DFT results

With DFT-LDA, we obtain for a (11-20) film of PdAu (thickness ~8 Å, Zn replacing the outermost Au atoms) a N(E) within ~0.2 eV of EF of 0.565 states/eV per atom.